Calculated properties

Task: estimate the r2SCAN result for ScNiSn2 (Cmcm, orthorhombic).
Answer: mean interband ε2 from 800 to 2500 nm 26

Task: estimate the r2SCAN result for La2ScRh3As4 (P-4m2, tetragonal).
Answer: mean interband ε2 from 800 to 2500 nm 20